- β-gallium oxide, aluminum-lithium pair (Al_Ga–Li_Ga), charge +1, spin 3/2, on the Ga site with 4 O at a mean 1.84 Å and the Ga site with 6 O at a mean 2.00 Å, about C1 symmetry, nucleus: O with 3 Ga at 1.85 to 2.01 Å, 4.93 Å from the atom with the most spin: HSE06 hybrid DFT (remark: the ground state is unsure) l = 1 component of the spin population in the atom's PAW sphere 0.125 electrons
- aluminum nitride, oxygen-silicon pair (O_N–Si_Al), charge +1, spin 1/2, about Cs symmetry, nucleus: N with 1 Si at 1.78 Å and 3 Al at 1.91 to 1.95 Å, 1.78 Å from the atom with the most spin: HSE06 hybrid DFT (remark: this charge is never the stable one) l = 1 component of the spin population in the atom's PAW sphere 0.043 electrons
- rutile titanium dioxide [P4₂/mnm, #136], osmium atom occupying a titanium lattice site (Os_Ti), charge +3, spin 1/2, about D2h symmetry, nucleus: O with 1 Os at 1.88 Å and 2 Ti at 2.07 to 2.09 Å, 1.88 Å from the atom with the most spin, mean of 4 alike: HSE06 hybrid DFT l = 1 component of the spin population in the atom's PAW sphere 0.053 electrons
- h-boron nitride [P6₃/mmc, #194], nitrogen-hydrogen pair (N_B–Hᵢ), at the measured lattice, charge -2, spin 1/2, about C1 symmetry, nucleus: N with 1 N at 1.35 Å and 2 B at 1.44 to 1.51 Å, 1.35 Å from the atom with the most spin: HSE06 hybrid DFT l = 1 component of the spin population in the atom's PAW sphere 0.248 electrons
- monoclinic HfO2 [P21/c], Si on Hf's site next to W on Hf's site, charge -1, spin 1/2, about C1 symmetry, nucleus: O with 1 Si at 1.70 Å and 2 Hf at 2.13 Å, 5.72 Å from the atom with the most spin: HSE06 hybrid DFT (remark: may be spin-contaminated) l = 1 component of the spin population in the atom's PAW sphere -0.034 electrons
- tetragonal germanium dioxide, manganese atom occupying a germanium lattice site (Mn_Ge), charge 0, spin 3/2, about D2h symmetry, nucleus: O with 2 Ge at 1.87 to 1.91 Å and 1 Mn at 1.88 Å, 1.88 Å from the atom with the most spin, mean of 4 alike: HSE06 hybrid DFT l = 1 component of the spin population in the atom's PAW sphere -0.003 electrons